First-principles data

Task: estimate the r2SCAN meta-GGA result for Ti3Mo3N4 (P4mm).
Answer: theoretical bandgap 0.00 eV

Task: estimate the HSE06 hybrid DFT result for chalcopyrite ZnSiN2 (at 3 gigapascals).
Answer: theoretical bandgap 4.61 eV

Task: estimate the r2SCAN+D3(BJ)-ATM result for MgBe2ZnSe4 (P-42m).
Answer: formation enthalpy -0.98 eV atom⁻¹

Q: What does PET-OMAD-S (machine-learned potential) give for TiMoCN (R-3m)?
A: The lowest q = 0 optical phonon frequency ν_opt (minus sign if imaginary) is 90.73 cm⁻¹.

Q: What does HSE06 hybrid DFT give for CsK2TlCl4 (P2/m) (+2.4% biaxial strain in the (001) plane)?
A: The theoretical smallest direct gap is 5.187 eV, the strain-induced change in total energy is 2.658 meV per atom and the average in-plane stress (tensile positive) is 0.493 GPa.

Q: What does r2SCAN+rVV10 give for TaRhNiMn (I-4m2) (remark: not the ground state)?
A: The theoretical bandgap is 0.00 eV.

Q: What does HISS give for SrAg2In (F-43m) (remark: without LO-TO splitting)?
A: The top zone-centre optical mode is 152 cm⁻¹.

Task: estimate the DFT-LDA result for Zr3Ti2Ag (P4/mmm).
Answer: near-Fermi-level density of states (DOS, window half-width ≈ 0.4 eV) 1.180 states/eV per atom

Q: What does DFT (PBEsol) give for AuNi2Zn (I-4m2) (on the lattice of AuCu2Zn)?
A: The magnetic moment per atom is 0.00 μ_B/atom.

Q: What does DFT (PBEsol) give for CaLa2Ga3 (P4/mmm)?
A: The cell volume per atom is 24.9 Å³/atom.

Q: What does r2SCAN meta-GGA give for Zr2MoPd (P4/mmm) (on the lattice of Ti2MoPd)?
A: The avg. NN distance rNN is 2.717 angstrom and the mean distance d_avg of the 14 nearest atoms from the Zr site is 2.909 angstrom.

Task: estimate the HSE06 hybrid DFT result for HfTaMo2 (Fm-3m).
Answer: theoretical bandgap 0.00 eV

Task: estimate the PBEsol+DMFT result for NiSc (Cmcm).
Answer: largest long-lived d-shell local moment in the paramagnetic state 0.038 μ_B, largest instantaneous d-shell moment m_inst 0.986 μ_B and quasiparticle mass renormalisation 1.083

Q: What does DFT (PBEsol) give for SrLa2AlO (P4/mmm)?
A: The elastic constant C33 is 106.0 GPa, the elastic constant C44 is 37.45 GPa, the orientationally averaged unscreened plasma frequency is 3.220 eV, the ħω_p,ab is 3.393 eV, the c-axis unscreened plasma energy is 2.843 eV and the orientationally averaged ρλ figure of merit is 22.21 10⁻¹⁶ Ω m².

Task: estimate the HSE06 hybrid DFT result for Cs2KRbSe2 (P-4m2) (same cell size and shape as Cs2KRbTe2).
Answer: theoretical bandgap 2.26 eV

Task: estimate the SevenNet-l3i5 (machine-learned potential) result for TlNbO4 (P2/c).
Answer: formation enthalpy -1.77 eV atom⁻¹